First-principles data

With r2SCAN meta-GGA, we obtain for cubic gallium antimonide (F-43m) (uniaxial tension along [111] superimposed on a constant hydrostatic pressure of 4 GPa, other stress components relaxed, stress and strain relative to the hydrostatic state) a true tensile stress (at 15% tensile strain) of 13.4 GPa, a true tensile stress (at 17.5% tensile strain) of 14.2 GPa, a true tensile stress (at 20% tensile strain) of 14.6 GPa, a true tensile stress (at 22.5% tensile strain) of 14.5 GPa and a true tensile stress (at 25% tensile strain) of 14.3 GPa. Calculations on cubic Mo3Al (Pm-3n) (structure type Cr3Si, tensile axis ∥ [111], other σij = 0) with RPBE yield a true tensile stress (at 15% tensile strain) of 27.1 GPa, a true tensile stress (at 17.5% tensile strain) of 29.0 GPa, a true tensile stress (at 20% tensile strain) of 30.1 GPa, a true tensile stress (at 21.3% tensile strain) of 30.2 GPa, a true tensile stress (at 22.5% tensile strain) of 30.1 GPa and a true tensile stress (at 23.8% tensile strain) of 29.6 GPa. Calculations on CoAl (Pm-3m) (under a constant hydrostatic tension of 2 GPa, in tension along [111], other stresses relaxed, stress and strain counted from the hydrostatic state) with RPBE yield a true tensile stress (at 15% tensile strain) of 22.8 GPa, a true tensile stress (at 17.5% tensile strain) of 23.6 GPa, a true tensile stress (at 20% tensile strain) of 24.2 GPa, a true tensile stress (at 22.5% tensile strain) of 24.4 GPa, a true tensile stress (at 25% tensile strain) of 24.5 GPa and a true tensile stress (at 27.5% tensile strain) of 24.4 GPa. With r2SCAN meta-GGA, we obtain for cubic niobium nitride (Fm-3m) (uniaxial deformation normal to the (110) planes, Poisson effect suppressed) (remark: in r2SCAN the structure is unstable, or nearly so, even before it's strained) a true tensile stress (at 18% tensile strain) of 38.6 GPa, a true tensile stress (at 21% tensile strain) of 41.7 GPa, a true tensile stress (at 24% tensile strain) of 44.5 GPa, a true tensile stress (at 27% tensile strain) of 47.0 GPa, a true tensile stress (at 30% tensile strain) of 48.6 GPa and a true tensile stress (at 33% tensile strain) of 49.4 GPa. Calculations on an ordered alloy with Mn substituting for 1 of 8 Ga atoms in gallium arsenide (F-43m) (charge-neutral Ga7MnAs8 cell with F-43m symmetry, under [111] uniaxial tensile stress, remaining stresses zero) with DFT (PBEsol) yield a true tensile stress (at 1% tensile strain) of 1.06 GPa, a true tensile stress (at 2.5% tensile strain) of 2.54 GPa, a true tensile stress (at 5% tensile strain) of 4.97 GPa, a true tensile stress (at 7.5% tensile strain) of 7.23 GPa, a true tensile stress (at 10% tensile strain) of 9.33 GPa and a true tensile stress (at 12.5% tensile strain) of 11.1 GPa. Calculations on BN (P63mc) (wurtzite structure, in tension along [10-10], other stresses relaxed) with DFT (PBEsol) yield a true tensile stress (at 12.8% tensile strain) of 71.9 GPa, a true tensile stress (at 13.1% tensile strain) of 71.7 GPa and a true tensile stress (at 13.8% tensile strain) of 69.6 GPa. With optB88-vdW, we obtain for hexagonal tungsten diselenide (P6_3/mmc) (2H structure, tensile strain applied along [10-10], other strain components free to relax) a true tensile stress (at 15% tensile strain) of 16.9 GPa, a true tensile stress (at 17.5% tensile strain) of 18.5 GPa, a true tensile stress (at 20% tensile strain) of 19.8 GPa, a true tensile stress (at 22.5% tensile strain) of 20.8 GPa, a true tensile stress (at 25% tensile strain) of 21.5 GPa and a true tensile stress (at 27.5% tensile strain) of 21.7 GPa. With r2SCAN meta-GGA, we obtain for orthorhombic hafnium oxide (Pca2_1) (polar orthorhombic, shortest axis b and longest a, tensile loading along [100] with the other five stress components relaxed) a true tensile stress (at 1% tensile strain) of 3.27 GPa, a true tensile stress (at 2.5% tensile strain) of 7.60 GPa, a true tensile stress (at 3.8% tensile strain) of 10.2 GPa, a true tensile stress (at 4.4% tensile strain) of 11.0 GPa and a true tensile stress (at 5% tensile strain) of 10.9 GPa. Calculations on tetragonal pentamolybdenum trisilicide (I4/mcm) (structure type W5Si3, tensile axis ∥ [110], other σij = 0) with RPBE yield a true tensile stress (at 1% tensile strain) of 3.29 GPa, a true tensile stress (at 2.5% tensile strain) of 7.75 GPa, a true tensile stress (at 5% tensile strain) of 13.9 GPa, a true tensile stress (at 7.5% tensile strain) of 18.4 GPa and a true tensile stress (at 10% tensile strain) of 21.6 GPa. Calculations on tetragonal magnesium fluoride (P4_2/mnm) (rutile-type, [110] uniaxial tension, all other stress components relaxed) with RPBE yield a true tensile stress (at 1% tensile strain) of 1.47 GPa, a true tensile stress (at 2.5% tensile strain) of 3.46 GPa, a true tensile stress (at 5% tensile strain) of 6.13 GPa and a true tensile stress (at 7.5% tensile strain) of 7.99 GPa. Calculations on cubic zirconium nitride (Fm-3m) (uniaxial tension along [111] superimposed on a constant hydrostatic pressure of 8 GPa, other stress components relaxed, stress and strain relative to the hydrostatic state) with DFT (PBEsol) (remark: past the first instability in r2SCAN) yield a true tensile stress (at 22.5% tensile strain) of 72.8 GPa, a true tensile stress (at 25% tensile strain) of 79.2 GPa, a true tensile stress (at 27.5% tensile strain) of 84.9 GPa, a true tensile stress (at 30% tensile strain) of 90.0 GPa, a true tensile stress (at 32.5% tensile strain) of 94.6 GPa and a true tensile stress (at 35% tensile strain) of 98.4 GPa. Calculations on an ordered alloy with Ru substituting for 1 of 16 W atoms in tungsten (Im-3m) (W15Ru cell in Pm-3m, no net charge, uniaxial-stress tension in [100], other stress components zero) with RPBE yield a true tensile stress (at 15% tensile strain) of 23.0 GPa. With RPBE, we obtain for Ni (Fm-3m) (in tension along [111], other stresses relaxed) a true tensile stress (at 1% tensile strain) of 2.85 GPa, a true tensile stress (at 2.5% tensile strain) of 6.89 GPa, a true tensile stress (at 5% tensile strain) of 12.9 GPa, a true tensile stress (at 7.5% tensile strain) of 17.8 GPa, a true tensile stress (at 10% tensile strain) of 21.8 GPa and a true tensile stress (at 12.5% tensile strain) of 24.9 GPa. Calculations on cubic indium arsenide (F-43m) (constant hydrostatic P = −2 GPa, tension ∥ [111], other σij relaxed, σ and ε referenced to the state under P alone) with r2SCAN meta-GGA yield a true tensile stress (at 14.1% tensile strain) of 8.03 GPa, a true tensile stress (at 15% tensile strain) of 8.03 GPa, a true tensile stress (at 16.2% tensile strain) of 7.73 GPa and a true tensile stress (at 17.5% tensile strain) of 7.30 GPa. With r2SCAN meta-GGA, we obtain for CeO2 (Fm-3m) (fluorite-type structure, in tension along [100], other stresses relaxed) (remark: run without spin, though a magnetic state lies lower at the highest stress) a true tensile stress (at 1% tensile strain) of 3.11 GPa, a true tensile stress (at 2.5% tensile strain) of 7.65 GPa and a true tensile stress (at 5% tensile strain) of 15.0 GPa. Calculations on cubic ruthenium (Fm-3m) ([211] tensile deformation with full transverse and shear relaxation) with r2SCAN meta-GGA (remark: past the first instability in r2SCAN) yield a true tensile stress (at 20% tensile strain) of 47.6 GPa, a true tensile stress (at 21.2% tensile strain) of 46.8 GPa and a true tensile stress (at 22.5% tensile strain) of 44.5 GPa.